| crystal | space group | case | functional | remark | Eb to the dislocation (q = -1, Eb > 0 attractive) [eV] | Eb to the dislocation (q = 0, Eb > 0 attractive) [eV] |
|---|---|---|---|---|---|---|
| SiC | P6₃mc | Ga dopant on the Si sublattice at the C core of the 90° Shockley partial on the basal plane, 4H polytype, Burgers vector 1/3⟨1-100⟩, line along ⟨11-20⟩, glide plane (0001), core structure: glide set, with the single-period reconstruction, one defect per 12.3 Å of line | DFT (r2SCAN) | this method missed its lab check in Si | 0.49 | 0.81 |